Calculated properties

[Ga(H2O)6]³⁺ + CHO2⁻ ⇌ [Ga(CHO2)(H2O)5]²⁺ + H2O in water, ligand, in any protonation state: formate
functional: ωB97M-V/SMD//B3LYP-D4 with no outer waters
remark: this method missed its lab check; the method's mean absolute error on like measurements is 8.1 log units
log10 of the binding constant at 25 °C: 12.6
standard Gibbs energy of reaction at 25 °C: -71.7 kJ/mol

ligand substitution [Zn(H2O)6]²⁺ + CH2N5⁻ ⇄ [Zn(CH2N5)(H2O)5]⁺ + H2O in aqueous medium, ligand, in any protonation state: 5-aminotetrazolate
functional: ωB97M-V/SMD//B3LYP-D4 with 12 explicit outer waters plus a DLPNO-CCSD(T) correction found without them
remark: the same calculation in ωB97M-V/SMD missed its lab check; the method's mean absolute error on like measurements is 2.3 log units
log10 of the binding constant at 25 °C: 1.8

ligand substitution [Co(H2O)6]²⁺ + SO4²⁻ ⇄ [Co(SO4)(H2O)5]⁰ + H2O in aqueous medium, ligand, in any protonation state: sulfate
functional: ωB97M-V/SMD//B3LYP-D4 with no outer waters
remark: this method missed its lab check; the method's mean absolute error on like measurements is 8.1 log units
log10 of the binding constant at 25 °C: 10.2
standard Gibbs energy of reaction at 25 °C: -58.4 kJ/mol

reaction [In(H2O)6]³⁺ + C3H5O3⁻ ⇌ [In(C3H5O3)(H2O)4]²⁺ + 2 H2O in aqueous solution, ligand, in any protonation state: L-lactate
functional: ωB97M-V/SMD//B3LYP-D4 with 12 explicit outer waters
remark: this method missed its lab check; the method's mean absolute error on like measurements is 1.8 log units
log10 of the binding constant at 25 °C: 4.9
standard Gibbs energy of reaction at 25 °C: -28.1 kJ/mol

displacement of H2O from [Ru(H2O)6]³⁺ by CH4N2O to form [Ru(CH4N2O)(H2O)5]³⁺ in aqueous solution, ligand, in any protonation state: urea
functional: ωB97M-V/SMD//B3LYP-D4 with 12 explicit outer waters
remark: this method missed its lab check; the method's mean absolute error on like measurements is 1.8 log units
log10 of the binding constant at 25 °C: 0.9
standard Gibbs energy of reaction at 25 °C: -4.9 kJ/mol

the aqueous equilibrium [Co(H2O)6]²⁺ + N2H4 ⇌ [Co(N2H4)(H2O)5]²⁺ + H2O, ligand, in any protonation state: hydrazine
functional: ωB97M-V/C-PCM//B3LYP-D4 with no outer waters
remark: the same calculation in ωB97M-V/SMD missed its lab check
log10 of the binding constant at 25 °C: 4.7

reaction [AlF2(H2O)4]⁺ + F⁻ ⇌ [AlF3(H2O)3] + H2O in aqueous solution
functional: ωB97M-V/SMD//B3LYP-D4 with 12 explicit outer waters
remark: this method missed its lab check; the method's mean absolute error on like measurements is 1.8 log units
log10 of the binding constant at 25 °C: 4.6
standard Gibbs energy of reaction at 25 °C: -26.3 kJ/mol

Cl⁻ coordination to aqueous [PdCl3(H2O)]⁻ that releases H2O and forms [PdCl4]²⁻
functional: r2SCAN-D4/SMD//B3LYP-D4 with no outer waters
remark: the same calculation in ωB97M-V/SMD missed its lab check; the method's mean absolute error on like measurements is 8.8 log units
log10 of the binding constant at 25 °C: 5.3

solution-phase equilibrium C7H3NO4²⁻ + [Ni(H2O)6]²⁺ ⇌ [Ni(C7H3NO4)(H2O)3]⁰ + 3 H2O (solvent: water), ligand, in any protonation state: dipicolinate
functional: ωB97M-V/C-PCM//B3LYP-D4 with no outer waters
remark: the same calculation in ωB97M-V/SMD missed its lab check
log10 of the binding constant at 25 °C: 26.8

aqueous complexation of the [Bi(HO2)2(H2O)4]⁺ cation by the HO2⁻ anion to produce [Bi(HO2)2(H2O2)(OH)] + 3 H2O, ligand, in any protonation state: peroxide
functional: LC-ωPBE-D3(BJ)/SMD//B3LYP-D4 with no outer waters
remark: the same calculation in ωB97M-V/SMD missed its lab check; the method's mean absolute error on like measurements is 8.8 log units
log10 of the binding constant at 25 °C: 19.3

reaction [Al(H2O)6]³⁺ + C2H3O3⁻ ⇌ [Al(C2H3O3)(H2O)4]²⁺ + 2 H2O in aqueous solution, ligand, in any protonation state: glycolate
functional: r2SCAN-D4/SMD//B3LYP-D4 with no outer waters
remark: the same calculation in ωB97M-V/SMD missed its lab check; the method's mean absolute error on like measurements is 8.8 log units
log10 of the binding constant at 25 °C: 11.0

ligand substitution [Au(H2O)2]⁺ + C5H7O2⁻ → [Au(C5H7O2)(H2O)] + H2O in aqueous solution, ligand, in any protonation state: acetylacetonate
functional: ωB97M-V/SMD//B3LYP-D4 with 12 explicit outer waters plus a DLPNO-CCSD(T) correction found without them
remark: the same calculation in ωB97M-V/SMD missed its lab check; the method's mean absolute error on like measurements is 2.3 log units
log10 of the binding constant at 25 °C: 16.4